Formula, Space group, Case, Functional, Remark, Result
NaAsS2, P21/c, holes, HSE06 + SOC, -, Seebeck coefficient at 600 K (doping 1e+18 per cm³) 683 μV/K; Seebeck coefficient at 600 K (doping 1e+19 per cm³) 485 μV/K; Seebeck coefficient at 600 K (doping 1e+20 per cm³) 295 μV/K; Seebeck coefficient at 600 K (doping 1e+21 per cm³) 136 μV/K
Sr2CaO3 (strontium calcium oxide), Fddd, holes, HSE06 + SOC, -, Seebeck coefficient at 600 K (doping 1e+18 per cm³) 791 μV/K; Seebeck coefficient at 600 K (doping 1e+19 per cm³) 593 μV/K; Seebeck coefficient at 600 K (doping 1e+20 per cm³) 397 μV/K; Seebeck coefficient at 600 K (doping 1e+21 per cm³) 214 μV/K
Ca4Cu3Zn2P5 (calcium copper zinc phosphide), P63/mmc, holes, HSE06 + SOC, -, Seebeck coefficient at 600 K (doping 1e+18 per cm³) 458 μV/K; Seebeck coefficient at 600 K (doping 1e+19 per cm³) 296 μV/K; Seebeck coefficient at 600 K (doping 1e+20 per cm³) 106 μV/K
YbI2 (ytterbium iodide), P-3m1, holes, r2SCAN + SOC, "The undoped crystal's own electrons and holes change the coefficient by 10 μV/K or more up to 10¹⁹ per cm³ at 300 K, up to 10²¹ at 600 K and up to 10²¹ at 900 K, and the second set's often at heavier doping and lower temperature too. Those values, of which some even have their sign reversed, hang on the gap, and on giving electrons and holes the same relaxation time. r2SCAN usually makes a gap too narrow. HSE06 gives these bands a gap of 2.43 eV; The holes are so heavy that they may hop rather than move in bands, which the calculation assumes", Seebeck coefficient at 600 K (doping 1e+18 per cm³) -329 μV/K; Seebeck coefficient at 600 K (doping 1e+19 per cm³) -336 μV/K; Seebeck coefficient at 600 K (doping 1e+20 per cm³) -389 μV/K; Seebeck coefficient at 600 K (doping 1e+21 per cm³) -71 μV/K
ordered CaZr0.5Ti0.5SiO5, P-1, electrons, HSE06 + SOC, "The electrons are so heavy that they may hop rather than move in bands, which the calculation assumes", Seebeck coefficient at 600 K (doping 1e+18 per cm³) -778 μV/K; Seebeck coefficient at 600 K (doping 1e+19 per cm³) -580 μV/K; Seebeck coefficient at 600 K (doping 1e+20 per cm³) -380 μV/K; Seebeck coefficient at 600 K (doping 1e+21 per cm³) -176 μV/K
ordered Sr0.75Ca0.25HfO3, Pm, holes, r2SCAN + SOC, -, Seebeck coefficient at 600 K (doping 1e+18 per cm³) 832 μV/K; Seebeck coefficient at 600 K (doping 1e+19 per cm³) 634 μV/K; Seebeck coefficient at 600 K (doping 1e+20 per cm³) 437 μV/K; Seebeck coefficient at 600 K (doping 1e+21 per cm³) 247 μV/K
MgZnSnF6 (magnesium zinc tin fluoride), P312, holes, HSE06 + SOC, -, Seebeck coefficient at 600 K (doping 1e+18 per cm³) 675 μV/K; Seebeck coefficient at 600 K (doping 1e+19 per cm³) 477 μV/K; Seebeck coefficient at 600 K (doping 1e+20 per cm³) 284 μV/K; Seebeck coefficient at 600 K (doping 1e+21 per cm³) 123 μV/K
CaHfO3 (calcium hafnium oxide), R-3c, electrons, HSE06 + SOC, -, Seebeck coefficient at 600 K (doping 1e+18 per cm³) -528 μV/K; Seebeck coefficient at 600 K (doping 1e+19 per cm³) -332 μV/K; Seebeck coefficient at 600 K (doping 1e+20 per cm³) -159 μV/K; Seebeck coefficient at 600 K (doping 1e+21 per cm³) -84 μV/K